Ta(NtBu)(NEt2)3 adsorbed on Si(100)-(2×1), with one NH2 and one H on each dimer, and every NH2 on the same side of the row (associative (non-dissociative) adsorption at 0.42 nm⁻²) was studied in ωB97M-V//r2SCAN+rVV10 (remark: not checked against measurements), where its electronic adsorption energy ΔE_ads, exothermic negative equals -0.98 eV.
Within harmonic transition-state theory on rev-vdW-DF2, the decomposition of *HCOOH to *HCO and *OH on CO-modified Ir(111) (CO coverage 3.9 nm⁻²) (1.03 nm² surface supercell) (remark: this method missed its lab check on clean surfaces' barriers; any barrier to entering the layer is left out) is found to have a common logarithm of the reaction probability per surface collision from the gas phase at 300 °C, layer blocking not included of -3.3.